Calculated properties

Task: estimate the r2SCAN-L result for CuPN2 (space group I-42d) (-2.4% biaxial strain in the (110) plane).
Answer: calculated electronic band gap 1.92 eV